* triclinic Lu12CoTa3O28 [P1, no. 1]: r2SCAN meta-GGA shear modulus 89 GPa, Young's modulus 225 GPa
* Cu4CdZnSn2S8 [P-42m], neutral Zn vacancy: r2SCAN meta-GGA change of the net moment by a vacancy 0.00 μB
* rhombohedral ZnInAsSe [R3m, no. 160], phosphorus-on-selenium substitution: a hydrogen-like model (on r2SCAN+rVV10's band mass) (remark: a hydrogen-like estimate) defect's acceptor level, above the valence-band top 0.04 eV, defect's deepest level, from the nearer band edge 0.04 eV
* Sm3Co2Ge7 [Cmmm]: r2SCAN meta-GGA shear modulus 54 GPa, Young's modulus 138 GPa
* cubic BiPtS [P2_13, no. 198], (210) slab: r2SCAN meta-GGA surface energy 0.5 J/m²
* Sr2NdTaO6 [P21/c]: HSE06 hybrid DFT (remark: 4f levels left out) calculated band gap 5.3 eV
* Zr2O [P312]: r2SCAN, with faces that a learned potential relaxed and DFT didn't formation energy of a 5 nm particle, from slabs that a learned potential relaxed and DFT didn't -1.702 eV per atom
* orthorhombic hafnium titanate (HfTiO4) [P2_12_12, no. 18]: G0W0@r2SCAN (with r2SCAN's spin-orbit coupling added) calculated least direct gap by G0W0 with spin-orbit coupling 4.53 eV, calculated excess of the least direct gap over the band gap by G0W0 with spin-orbit coupling 0.00 eV
* monoclinic aluminum niobate (AlNbO4) [Pm, no. 6]: HSE06 hybrid DFT calculated least direct gap 3.16 eV, density 4.31 g/cm³
* hexagonal HfNbNi6 [P-6m2, no. 187], (0001) slab: r2SCAN meta-GGA (remark: on the HfNi3 side of (0001), with the saddle 0.62 eV below the gas) barrier to splitting gaseous H2O in r2SCAN 0.00 eV
* tetragonal Pr3ScCo8As8 [P4/mmm, no. 123]: r2SCAN meta-GGA (remark: 4f moments left out; the magnetic order is undecided) largest atomic moment 0.98 μB, magnetisation 0.00 T, size of the spin polarisation at Fermi level 0.00 %, lead of parallel spins over the best other order -1 meV per magnetic atom
* spinel CdSc2Se4: r2SCAN+rVV10 formation energy -1.6 eV per atom
* rock salt magnesium selenide [Fm-3m, no. 225]: r2SCANh calculated band gap 3.0 eV [lab value: MgSe (zinc blende, F-43m): band gap 4.05 eV (300 K)]
* rock salt lead sulfide, (210) slab: r2SCAN+rVV10 surface energy 0.4 J/m²
* monoclinic Mg2Si5N8 [Cc, no. 9]: r2SCAN meta-GGA depth of the self-trapped hole's level 1.34 eV, hole self-trapping energy 0.43 eV
* Ni5Ge3 [C2/c], interstitial S: r2SCAN meta-GGA (remark: with the framework broken) binding energy of one added S atom -1.88 eV
* β-Rh2As: DFT (PBEsol) formation energy -0.4 eV per atom
* orthorhombic Ba3Sr4O7 [Immm, no. 71]: r2SCAN meta-GGA elongation of the equilibrium shape 1.06, flatness of the equilibrium shape 1, share of the equilibrium shape on its main form of face 68 %, mean surface energy of the equilibrium shape 0.478 J/m², formation energy of a 5 nm particle -2.762 eV per atom, sphericity of the equilibrium shape 0.81
* monoclinic IrAl31Sb8As24 [Cm, no. 8], spin-unpolarized: r2SCAN+rVV10 density 4.08 g/cm³, cohesive energy 3.87 eV/atom
* orthorhombic BaAlH5 [Pna2_1, no. 33]: r2SCAN meta-GGA shear modulus 25 GPa, Young's modulus 63 GPa
* orthorhombic terbium(III) telluride (Tb2Te3) [Fddd, no. 70], (010) slab: HSE06, as a correction to r2SCAN+rVV10 (remark: 4f levels left out) ionisation energy by HSE06 5.29 eV, electron affinity by HSE06 4.23 eV
* monoclinic Ce4OsIr [C2/c, no. 15]: r2SCAN+rVV10 elongation of the equilibrium shape 1.07, share of the equilibrium shape on its main form of face 16 %, mean surface energy of the equilibrium shape 1.15 J/m², formation energy of a 5 nm particle -0.124 eV per atom, sphericity of the equilibrium shape 0.96
* hexagonal EuZn5 [P6/mmm, no. 191], (10-10) slab: RPBE (remark: relaxed again to a volume 11% larger than its try's) adsorption energy of N by RPBE -0.20 eV
* orthorhombic Sc2SiS [Cmcm, no. 63], (010) slab: the study of adsorption in HSE06 (starting from r2SCAN's structures) adsorption energy of H by HSE06 0.44 eV